{"formula": "elementary step RuF5* + H* → RuF4* + HF* on Ru(0001)", "xc": "optB88-vdW//rev-vdW-DF2", "remark": "this method puts whole depositions too far uphill", "energy change of the surface reaction, each species adsorbed on its own [eV]": 0.36}